Calculated properties

The (11-20) face of Cd4SSeTe2 in R3m, No. 160 (thickness t = 8.8 Å) was studied in r²SCAN, where its average nearest-neighbor distance equals 2.641 Å, its height difference between the highest and lowest nuclei in the film equals 7.612 Å and its minimum distance between any two atoms equals 2.482 Å. The (11-20) surface of wurtzite InP in P63mc (8.4 Å film) was studied in r²SCAN, where its average nearest-neighbor distance equals 2.518 Å, its height difference between the highest and lowest nuclei in the film equals 6.665 Å and its minimum distance between any two atoms equals 2.495 Å. Within PBE+D3(BJ), a free-standing 2D crystal of CdI2-type platinum(IV) selenide (5L) is found to have an average nearest-neighbor distance of 2.523 Å, an out-of-plane distance between the outermost atoms of 22.05 Å and a mean interlayer spacing ⟨d⟩ of 4.863 Å. The (1 1 0) facet of γ-copper monoiodide in F-43m, No. 216 (14.7 Å thick) was studied in PBEsol, where its average nearest-neighbor distance equals 2.553 Å, its height difference between the highest and lowest nuclei in the film equals 12.99 Å and its minimum distance between any two atoms equals 2.520 Å. Within PBE+D3(BJ), a free-standing 2D crystal of 2H-vanadium(IV) sulfide in P6<sub>3</sub>/mmc, No. 194 (layer number N = 1) is found to have an average nearest-neighbor distance of 2.356 Å, an out-of-plane distance between the outermost atoms of 2.997 Å and an a of 3.148 Å. A sheet of BiSb3Te6 in Cm (2 layers) was studied in PBE+D3(BJ), where its average nearest-neighbor distance equals 2.905 Å, its out-of-plane distance between the outermost atoms equals 9.750 Å and its mean interlayer spacing ⟨d⟩ equals 6.125 Å. Within PBE, the (010) surface of chalcostibite CuSbS2 in Pnma (3.8 Å film) is found to have an average nearest-neighbor distance of 2.276 Å, a height difference between the highest and lowest nuclei in the film of 2.214 Å and a minimum distance between any two atoms of 2.227 Å. Within LDA, the (10-10) facet of InAlS<sub>3</sub> in P6<sub>3</sub>/mmc, No. 194 (13.5 Å thick) is found to have an average nearest-neighbor distance of 2.378 Å, a height difference between the highest and lowest nuclei in the film of 12.73 Å and a minimum distance between any two atoms of 2.222 Å. Within r²SCAN, the (1 0 0) facet of PbFCl-type SrFBr (6.3 Å thick) is found to have an average nearest-neighbor distance of 2.690 Å, a height difference between the highest and lowest nuclei in the film of 4.412 Å and a minimum distance between any two atoms of 2.378 Å. Within rev-vdW-DF2, a free-standing 2D crystal of α-germanium(II) selenide (3L) is found to have an average nearest-neighbor distance of 2.565 Å, an out-of-plane distance between the outermost atoms of 13.68 Å and a mean interlayer spacing ⟨d⟩ of 5.550 Å. The (0 1 0) facet of CoNiF<sub>4</sub> in Cmmm, No. 65 (10.0 Å thick) was studied in PBE, where its average nearest-neighbor distance equals 2.010 Å, its height difference between the highest and lowest nuclei in the film equals 9.233 Å and its minimum distance between any two atoms equals 1.975 Å. Within PBE, the (1 1 1) facet of fcc aluminium (7.0 Å thick) is found to have an average nearest-neighbor distance of 2.851 Å, a height difference between the highest and lowest nuclei in the film of 4.652 Å and a minimum distance between any two atoms of 2.851 Å. The (11-20) facet of Pt<sub>2</sub>Si<sub>3</sub> in P6<sub>3</sub>/mmc, No. 194 (7.9 Å thick) was studied in PBE, where its average nearest-neighbor distance equals 2.400 Å, its height difference between the highest and lowest nuclei in the film equals 5.926 Å and its minimum distance between any two atoms equals 2.348 Å. The (11-20) facet of LiPd in P-6m2, No. 187 (9.6 Å thick) was studied in PBEsol, where its average nearest-neighbor distance equals 2.575 Å, its height difference between the highest and lowest nuclei in the film equals 8.852 Å and its minimum distance between any two atoms equals 2.487 Å. The (001) surface of Ti3CN2 in Immm (18.0 Å film) was studied in PBEsol, where its average nearest-neighbor distance equals 2.079 Å, its height difference between the highest and lowest nuclei in the film equals 16.37 Å and its minimum distance between any two atoms equals 2.007 Å. Within PBE+D3(BJ), a free-standing 2D crystal of Bi<sub>3</sub>SbSeTe<sub>5</sub> in Cm, No. 8 (3L) is found to have an average nearest-neighbor distance of 3.003 Å, an out-of-plane distance between the outermost atoms of 27.79 Å and a mean interlayer spacing ⟨d⟩ of 10.09 Å.